DFT results

Calculations on an O vacancy with added NH near the interface of amorphous La2O3 on amorphous SiO2 (1.8 Å into the amorphous La2O3 from interface 1) with TASK (remark: one site in one model; the passivant doesn't stay bonded at the defect; includes a wider rearrangement of the stack; an unsure charge correction; the same calculation in HSE06 missed its lab check) yield a (+6/+4) charge transition level above the VBM of amorphous La$_{2}$O$_{3}$ of 1.12 eV and a (+4/0) charge transition level above the VBM of amorphous La$_{2}$O$_{3}$ of 1.53 eV.